Computed values

According to r²SCAN+rVV10, Cr(110) on NaTaO3(010) (orthorhombic perovskite structure) has an interfacial separation of 1.44 angstrom.

At the r²SCAN+rVV10 level, Ni(001) on Y2SiO5(−111) (X2 oxyorthosilicate structure) shows an interfacial separation of 1.71 angstrom.

According to r²SCAN+rVV10, the K(110)/LiF(110) (rock salt type) interface has an interfacial separation of 2.47 angstrom.

According to r²SCAN+rVV10, Ni(001) on Al2O3(11−20) (corundum structure) has an interfacial separation of 1.62 angstrom.

At the r²SCAN+rVV10 level, Ir(001) on Sc2O3(110) (bixbyite structure) shows an interfacial separation of 1.61 angstrom.

According to r²SCAN+rVV10, the Ir(001)/HfO₂(1̄11) (baddeleyite structure) interface has an interfacial separation of 1.57 angstrom.

At the r²SCAN+rVV10 level, the Y(0001)/CaF₂(110) (fluorite type) interface shows an interfacial separation of 2.55 angstrom.

At the r²SCAN+rVV10 level, Zr(0001) on YF3(010) (β-YF3 structure) shows an interfacial separation of 1.31 angstrom.

At the r²SCAN+rVV10 level, the Ir(001)/SiO₂(001) (α-cristobalite structure) interface shows an interfacial separation of 1.57 angstrom.

At the r²SCAN+rVV10 level, the Sn(100)/InTaO₄(010) (wolframite type) interface shows an interfacial separation of 2.23 angstrom.

According to r²SCAN+rVV10, the Ni(001)/MgO(001) (rock salt type) interface has an interfacial separation of 2.35 angstrom.

According to r²SCAN+rVV10, the Ba(110)/KBr(110) (rock salt type) interface has an interfacial separation of 3.06 angstrom.